First-principles data

## hashemite (BaCrO₄)
r²SCAN results
computed minimum direct band gap: 3.27 eV
experiment: band gap 2.63 eV

## orthorhombic Zn₂PN₃ (100) surface (#36)
r²SCAN results
remark: on (100), nearest to N and Zn
DFT-r2SCAN reaction barrier for H₂ dissociation from the adsorbed molecular precursor: 0.27 eV
H₂ dissociation barrier starting from the gas-phase molecule at the r2SCAN level: 0.123 eV
r2SCAN transition-state energy for H₂ dissociation: 0.12 eV

## orthorhombic KLi₂As (potassium lithium arsenide) (#59)
r²SCAN+rVV10 results
density ρ: 2.32 g/cm3
energy relative to competing phases: -13 meV per atom
atomization energy per atom: 2.52 eV atom⁻¹

## triclinic Ba₁₆Zr₃Ti₁₂RuO₄₈ (#1)
r²SCAN results
remark: the magnetic order is undecided
highest magnetic moment on any atom: 1.06 μ_B
Js: 0.02 T
FM stabilisation energy against the most favourable competing order: -1 meV per magnetic atom

## cubic intermetallic PdPt₇ (111) surface (#225)
r²SCAN results
surface formation energy: 1.68 J/m2

## Sr3SnH2 (Cmcm), (221) surface
r²SCAN results
surface formation energy: 0.55 J/m2

## TlAuBr3 (Cmc21), (131) surface
r²SCAN+rVV10 results
surface formation energy: 0.22 J/m2

## monoclinic ZnBe₂Te₃ (zinc beryllium telluride) (#9)
r²SCAN, at 300 K with vibrations results
r2SCAN volume at 300 K including vibrational effects: 24.77 Å³/atom

## tetragonal Ag₁₆Al₇SbB₈O₃₂ (#82)
HSE results
computed band gap: 1.18 eV

## rhombohedral La₄Ti₃O₁₂ (lanthanum titanium oxide) (#148)
r²SCAN results
ε_static (point-charge screening): 58.2

## monoclinic Hg₄SiS₆ (#9)
HSE results
computed band gap: 1.32 eV

## cubic Ca₂Ge (calcium germanide) (#225)
the study of doping limits (r²SCAN, against HSE06's band edges) results
n-type doping limit below the conduction band minimum: -1.03 eV
p-type doping limit above the VBM: 0.30 eV

## monoclinic Ba₆Si₂O (001) surface (#14)
r²SCAN results
surface formation energy: 0.41 J/m2

## pre-perovskite PbTiO₃ (#87)
a search for hops corrected in HSE06 (with a learned potential, which alone relaxed some or all structures) results
remark: here with no correction for the supercell's size
copper interstitial migration energy along the most favorable pathway (HSE06): 0.451 eV

## triclinic Ba₄Au₇ScF₃₂ (barium gold scandium fluoride) (#1)
HSE results
computed band gap: 4.42 eV

## Zn8P8TeSe8S15 (P1)
HSE results
computed band gap: 2.53 eV

## monoclinic Na₃GaS₃ (sodium gallium sulfide) (#14)
HSE results
heat of formation: -1.15 eV atom⁻¹

## monoclinic BiTiO₃Cl (#12)
HSE results
computed band gap: 3.81 eV

## tetragonal intermetallic Ti₂NbMo₂ (001) surface (#139)
the study of adsorption in HSE06 (starting from r²SCAN's structures) results
E_ads(O) from HSE06: -2.373 eV

## tetragonal ordered Mg₀.₅Hg₀.₂₅Zn₀.₂₅Se (110) surface (#121)
r²SCAN+rVV10 results
surface formation energy: 0.52 J/m2

## rhombohedral AlGeSe (#166)
r²SCAN+rVV10 results
mean atomic volume: 24.2 Å³/atom

## NiMnV4O12 (C2)
r²SCAN+U results
mean atomic volume: 13.6 Å³/atom

## tetragonal Ga₂SiS (#122)
HSE06 with spin-orbit coupling where it matters, at 300 K results
hole density-of-states effective mass (HSE06): 2.47 m_e

## 1T-Ta₂CS₂ (#164)
vdW-DF-cx results
total magnetic moment per atom: 0.00 μ_B/atom

## BeHf6N4 (C2/m)
r²SCAN results
total magnetic moment per atom: 0.00 μ_B/atom

## post-perovskite CaSnO₃ (011) surface
r²SCAN results
surface formation energy: 1.28 J/m2

## orthorhombic BiNbO₄
DD-r²SCANH with spin-orbit coupling results
difference between the lowest direct and fundamental band gaps (E_dir − Eg) in DD-r2SCANH: 0.09 eV

## GaHf6N4 (Cmcm)
r²SCAN results
bulk modulus B: 216 GPa

## monoclinic CuCdGaS₃ (copper cadmium gallium sulfide) (#8)
r²SCAN results
density ρ: 4.58 g/cm3
energy relative to competing phases: 28 meV per atom
atomization energy per atom: 3.48 eV atom⁻¹

## rhombohedral ordered Sr₀.₈₇₅Ca₀.₁₂₅ZrB₂O₆ (#148)
r²SCAN0 results
total magnetic moment per atom: 0.00 μ_B/atom

## orthorhombic Sr₃GaP₃ (strontium gallium phosphide) (#64), neutral strontium vacancy
r²SCAN results
change in total cell magnetization due to one vacancy: 0.00 μ_B

## MnSi31B16P16 (C2)
r²SCAN results
remark: the magnetic order is undecided
highest magnetic moment on any atom: 3.19 μ_B
Js: 0.04 T
FM stabilisation energy against the most favourable competing order: 0.0 meV per magnetic atom